{"compound": "rock-salt GaN", "space_group": "Fm-3m", "method": "GGA-PBEsol", "calculated Eg^dir [eV]": 2.801, "experimental value": "GaN (2H, P63mc): band gap = 3.4 eV"}
{"compound": "RbPbI2Br", "space_group": "Pmmm", "system": "at 3 GPa", "method": "r²SCAN", "volume [Å³/atom]": 39}
{"compound": "TaIr₃O₈", "space_group": "Cmmm", "system": "uniaxial strain ε = -2.25% along [001]", "method": "GGA-PBE", "maximum distance from Ir to its first-shell neighbors [angstrom]": 2.076, "mean ε_trans [%]": 0.912}
{"compound": "GaAlNSb", "space_group": "P3m1", "method": "GGA-PBEsol", "volume [Å³/atom]": 18}
{"compound": "trigonal Te", "space_group": "P3₁21", "system": "-1% isotropic strain within the (101̄0) plane", "method": "PBE+D3(BJ)", "remark": "doubtful: the gap is so narrow that the bands may be crossed or inverted", "calculated Eg^dir [eV]": 0.045, "experimental value": "unstrained Te (P3121): band gap = 0.33 eV (0 K, direct)"}
{"compound": "K4CuP2", "space_group": "R-3m", "method": "PET-OMat-S (machine-learned potential)", "volume [Å³/atom]": 34}
{"compound": "SnPbSi₄Ge₆", "space_group": "Pm", "system": "-1.5% isotropic strain within the (010) plane", "method": "GGA-PBE", "volume [Å³/atom]": 24}
{"compound": "ordered Hf₀.₇₅Zr₀.₂₅Se₁.₇₅Te₀.₂₅", "system": "two-dimensional structure, ε_biax = +4.8% in plane", "method": "GGA-PBEsol", "ionization potential (IP) [eV]": 5.4}
{"compound": "Mg6ZnO7", "space_group": "R-3m", "system": "+1.2% biaxial strain in the (0001) plane", "method": "GGA-PBE", "strain component in the direction normal to (0001) [%]": -0.482}
{"compound": "ordered HfTe₁.₅S₁.₅", "system": "two-dimensional structure, ε_biax = +3% in plane", "method": "r²SCAN", "remark": "doubtful", "EA [eV]": 4.5}
{"compound": "AlIn₂Ga₃As₆", "space_group": "Cm", "system": "+3.6% [001]/[010] shear strain", "method": "GGA-PBEsol", "mean NN distance [angstrom]": 2.472, "shortest As–neighbor distance in the first coordination shell [angstrom]": 2.415, "maximum distance from As to its first-shell neighbors [angstrom]": 2.618}
{"compound": "K4SbTaO6", "space_group": "P3", "method": "GGA-PBE", "bulk modulus K [GPa]": 37}